monoclinic K2SiSeS2 in C2/m / r²SCAN+rVV10 / Si–S nearest-neighbor distance: 2.07 Å / Si–Se nearest-neighbor distance: 2.22 Å / K–S nearest-neighbor distance: 3.12 Å
monoclinic PuYI6 in C2 / r²SCAN+rVV10 / Y–I nearest-neighbor distance: 3.02 Å / Pu–I nearest-neighbor distance: 3.09 Å
tetragonal GaCu4Y2Ge3 in P-4m2 / r²SCAN / Cu–Ge nearest-neighbor distance: 2.35 Å / Cu–Ga nearest-neighbor distance: 2.45 Å / Y–Ge nearest-neighbor distance: 3.07 Å
orthorhombic AlVTa in Imma / r²SCAN / closest V–V contact distance: 2.49 Å / closest Al–Al contact distance: 2.54 Å / Ta–Al nearest-neighbor distance: 2.94 Å
FrHg in Cmcm / r²SCAN / closest Hg–Hg contact distance: 3.07 Å / Fr–Hg nearest-neighbor distance: 3.97 Å
tetragonal Al4Cu3PtCa2 in P-4m2 / r²SCAN / Cu–Al nearest-neighbor distance: 2.47 Å / Pt–Al nearest-neighbor distance: 2.47 Å / Ca–Cu nearest-neighbor distance: 3.17 Å
triclinic C9H7N3 in P-1 / r²SCAN+rVV10 / C–H nearest-neighbor distance: 1.08 Å / C–N nearest-neighbor distance: 1.16 Å / closest C–C contact distance: 1.38 Å
AgMgF6 in P-31c / r²SCAN / Ag–F nearest-neighbor distance: 1.98 Å / Mg–F nearest-neighbor distance: 2.00 Å
tetragonal Ga2ZnLa3 in P4/mmm / r²SCAN / La–Ga nearest-neighbor distance: 3.23 Å / La–Zn nearest-neighbor distance: 3.27 Å
Rb3RhCl7 in P4/mbm / r²SCAN+rVV10 / Rh–Cl nearest-neighbor distance: 2.30 Å / Rb–Cl nearest-neighbor distance: 3.27 Å
Na3Ag3MnCl8 in R-3m / r²SCAN+U / Mn–Cl nearest-neighbor distance: 2.57 Å / Ag–Cl nearest-neighbor distance: 2.77 Å / Na–Cl nearest-neighbor distance: 2.79 Å
tetragonal PuRbSe4 in P4/nbm / r²SCAN+rVV10 / closest Se–Se contact distance: 2.40 Å / Pu–Se nearest-neighbor distance: 3.02 Å / Rb–Se nearest-neighbor distance: 3.53 Å